First-principles data

[PBE0-D3(BJ)//ωB97X-D3(BJ)] gas-phase abstraction Ru(EtCp)(dmpd) + H → Ru(cyclo[C(CHCH3)CHCHCHCH])(dmpd) + H2, dmpd: 2,4-dimethylpentadienyl (remark: the same calculation in ωB97M-V missed its lab check on activation energies): activation enthalpy at 298 K relative to the separated reactants on the doublet surface = 8.0 kJ/mol
[PW6B95-D3(BJ)//ωB97X-D3(BJ)] addition OsO4(g) + HCl(g) → OsO3(OH)Cl(g) (remark: not checked against measurements): Δ‡H at 298 K (singlet PES, referenced to separated reactants) = 87.5 kJ/mol
[CCSD(T)//PBE0-D3(BJ)] gas-phase reaction Mg(iPr)2 → MgH(iPr) + propene (remark: not checked against measurements): one-step enthalpic barrier at 298 K = 134.5 kJ/mol
[CCSD(T)//PBE0-D3(BJ)] gas-phase reaction Se(NEt2)2 + H2O → Se(NEt2)(OH) + HNEt2 (remark: not checked against measurements; the barrier from the reactants' complex may be much higher): enthalpy of activation at 298 K (one step, relative to separated reactants) = 127.4 kJ/mol
[r2SCAN-D4//ωB97X-D3(BJ)] SnCl4 + SiHCl3 → Sn(SiCl3)Cl3 + HCl (silylation, gas phase) (remark: not checked against measurements): Δ‡H at 298 K (singlet PES, referenced to separated reactants) = 191.7 kJ/mol
[PBE0-D3(BJ)] gas-phase reaction Mo(OtBu)6 + H2O → Mo(OH)(OtBu)5 + tBuOH (remark: not checked against measurements; the barrier from the reactants' complex may be much higher): enthalpy of activation at 298 K (one step, relative to separated reactants) = 167.5 kJ/mol, entropy of the transition state relative to the separated reactants at 298 K and 1 bar, single step = -190 J/(mol K)
[CCSD(T)//PBE0-D3(BJ)] the gas-phase reaction Al(NMe2)3 + NH3 → Al(NH2)(NMe2)2 + HNMe2 (remark: not checked against measurements; the saddle lies below the separated products; the reactants first form a complex; the barrier from the reactants' complex may be much higher): enthalpy of activation at 298 K (one step, relative to separated reactants) = -22.4 kJ/mol
[r2SCAN-D4//PBE0-D3(BJ)] gas-phase reaction SiH2(CH3)2 → SiHCH3 + CH4 (remark: the same calculation in ωB97M-V missed its lab check on main-group barriers): enthalpy barrier at 298 K for one step = 292.1 kJ/mol
[CCSD(T)//PBE0-D3(BJ)] the gas-phase reaction TeH(OEt) → TeH2 + MeCHO (remark: not checked against measurements): one-step enthalpic barrier at 298 K = 253.7 kJ/mol
[rev-vdW-DF2//PBE0-D3(BJ)] gas-phase reaction SiH2Cl2 → SiHCl + HCl (remark: the same calculation in ωB97M-V missed its lab check on main-group barriers; the saddle lies below the separated products): enthalpy barrier at 298 K for one step = 252.3 kJ/mol
[PBE0-D3(BJ)] the gas-phase reaction HfCp(NMe2)3 + H2O → Hf(NMe2)3(OH) + CpH (remark: not checked against measurements; the barrier from the reactants' complex may be much higher): enthalpy of activation at 298 K (one step, relative to separated reactants) = 59.2 kJ/mol, entropy of the transition state relative to the separated reactants at 298 K and 1 bar, single step = -152 J/(mol K)
[ωB97M-V//PBE0-D3(BJ)] gas-phase reaction Al(tBu)3 + H2O → Al(tBu)2(OH) + isobutane (remark: not checked against measurements; the reactants first form a complex; the barrier from the reactants' complex may be much higher): enthalpy of activation at 298 K (one step, relative to separated reactants) = -20.4 kJ/mol, Gibbs free energy of activation at 298 K and 1 bar (one step, relative to separated reactants) = 28 kJ/mol, Gibbs free energy of activation at 500 K and 1 bar (one step, relative to separated reactants) = 59 kJ/mol, Gibbs free energy of activation at 700 K and 1 bar (one step, relative to separated reactants) = 91 kJ/mol
[PBE0-D3(BJ)//ωB97X-D3(BJ)] NbCl5 + SiH4 → Nb(SiH3)Cl4 + HCl (silylation, gas phase) (remark: not checked against measurements): Δ‡H at 298 K (singlet PES, referenced to separated reactants) = 103.0 kJ/mol
[ωB97M(2)//PBE0-D3(BJ)] gas-phase reaction SiH2I2 + HF → SiH2FI + HI (remark: not checked against measurements; the barrier from the reactants' complex may be much higher): enthalpy of activation at 298 K (one step, relative to separated reactants) = 105.8 kJ/mol
[CCSD(T)//PBE0-D3(BJ)] the gas-phase reaction SiMe(NMe2)3 → SiHMe(NMe2)2 + MeN=CH2 (remark: not checked against measurements): one-step enthalpic barrier at 298 K = 334.6 kJ/mol
[optB88-vdW//PBE0-D3(BJ)] the gas-phase reaction Zn(N(CH3)2)(C2H5) → ZnH(C2H5) + CH3NCH2 (remark: the same calculation in ωB97M-V missed its lab check on main-group barriers): enthalpy barrier at 298 K for one step = 158.7 kJ/mol